formula	space group	theory	remark	result
Sr4Zn2SbAsBi2	Cm	PBE0	-	calculated energy gap 1.24 eV
PbGe6Si	P3m1	mBEEF	-	density of states within about 0.2 eV of the Fermi energy 0.104 states/eV per atom
tetragonal AuCl₂Cs₃	I4/mmm, tetragonal	DFT (PBEsol)	-	bulk modulus B 13 GPa
LiMgHgBi	F-43m	HSE06 hybrid DFT	doubtful: the gap is so narrow that the bands may be crossed or inverted	calculated energy gap 0.14 eV
monoclinic ordered AuAlSe₁.₅Te₀.₅	C2, monoclinic	SCAN	doubtful: it includes the strain energy of another functional's geometry	formation enthalpy -0.50 eV per atom
orthorhombic N₄NbTiW₂	Pmm2, orthorhombic	r2SCAN meta-GGA	-	resistivity ρ at 300 K 69.1 uOhm cm
rhombohedral ordered Ba₀.₅Ca₀.₅Te	R-3m, rhombohedral	GLLB-SC	-	calculated direct band gap 3.700 eV
triclinic As₂CdCuHgO₈	P1, triclinic	r²SCAN+D3(BJ)	-	formation enthalpy -1.17 eV per atom